The (100) facet of orthorhombic tricopper germanide was studied in the study of adsorption in HSE06 (starting from r2SCAN's structures), where its adsorption energy of S by HSE06 equals -0.423 eV.